DFT results

When monoclinic BiHgN (space group C2/m) is calculated with r2SCAN+rVV10, the electrons per atom (filled shells, Bi 6s) is 1.9, the band centre from the Fermi level (filled shells, Bi 6s) is -11.21 eV, the electrons per atom (filled shells, Bi 6p) is 3.6, the band centre from the Fermi level (filled shells, Bi 6p) is -2.57 eV, the electrons per atom (filled shells, Hg 5d) is 9.9 and the band centre from the Fermi level (filled shells, Hg 5d) is -7.45 eV.

When triclinic C₈H₇F₃O₆PbS (space group P1̄) is calculated with r2SCAN+rVV10, the electrons per atom (filled shells, Pb 6s) is 1.9, the band centre from the valence band top (filled shells, Pb 6s) is -5.65 eV, the electrons per atom (filled shells, Pb 6p) is 0.9, the band centre from the valence band top (filled shells, Pb 6p) is -4.05 eV, the electrons per atom (filled shells, H 1s) is 0.6 and the band centre from the valence band top (filled shells, H 1s) is -6.06 eV.

We ran r2SCAN+rVV10 on triclinic C₁₁H₁₂OS₂ (space group P1̄) and found that its electrons per atom (filled shells, C 2p) is 2.8, its band centre from the valence band top (filled shells, C 2p) is -4.84 eV, its electrons per atom (filled shells, H 1s) is 0.7, its band centre from the valence band top (filled shells, H 1s) is -5.65 eV, its electrons per atom (filled shells, O 2p) is 4.6 and its band centre from the valence band top (filled shells, O 2p) is -5.29 eV.

When Pd2Te2Se (space group P21/m) is calculated with DFT-r2SCAN, the electrons per atom (filled shells, Pd 4d) is 9.1, the band centre from the Fermi level (filled shells, Pd 4d) is -3.57 eV, the electrons per atom (filled shells, Te 5s) is 1.9, the band centre from the Fermi level (filled shells, Te 5s) is -11.83 eV, the electrons per atom (filled shells, Te 5p) is 4.0 and the band centre from the Fermi level (filled shells, Te 5p) is -3.61 eV.

We ran r2SCAN+rVV10 on monoclinic SnTa₂Te₄ (space group P2₁/c) and found that its electrons per atom (filled shells, Sn 5s) is 1.4, its band centre from the Fermi level (filled shells, Sn 5s) is -8.35 eV, its electrons per atom (filled shells, Sn 5p) is 2.6, its electrons per atom (filled shells, Ta 5d) is 4.2, its band centre from the Fermi level (filled shells, Ta 5d) is -2.93 eV and its electrons per atom (filled shells, Te 5s) is 1.8.

When MnCr2TeO8 (space group Cmmm) is calculated with r2SCAN+U, the electrons per atom (filled shells, Mn 3d) is 4.8, the band centre from the valence band top (filled shells, Mn 3d) is -5.06 eV, the electrons per atom (filled shells, Cr 3d) is 4.0, the band centre from the valence band top (filled shells, Cr 3d) is -2.63 eV, the electrons per atom (filled shells, Te 5s) is 0.7 and the band centre from the valence band top (filled shells, Te 5s) is -11.24 eV.

We ran DFT-r2SCAN on tetragonal Ba₂AuGa₃Ge₄ (space group P4̄m2) and found that its electrons per atom (filled shells, Ga 4p) is 2.2, its band centre from the Fermi level (filled shells, Ga 4p) is -4.22 eV, its electrons per atom (filled shells, Ge 4s) is 1.5, its band centre from the Fermi level (filled shells, Ge 4s) is -8.46 eV, its electrons per atom (filled shells, Ge 4p) is 3.0 and its band centre from the Fermi level (filled shells, Ge 4p) is -3.16 eV.

When layered perovskite Nd₂Ti₂O₇ is calculated with DFT-r2SCAN, the electrons per atom (filled shells, Nd 5d) is 1.2, the band centre from the valence band top (filled shells, Nd 5d) is -2.55 eV, the electrons per atom (filled shells, Ti 3d) is 2.0, the band centre from the valence band top (filled shells, Ti 3d) is -2.83 eV, the electrons per atom (filled shells, O 2p) is 4.9 and the band centre from the valence band top (filled shells, O 2p) is -1.92 eV.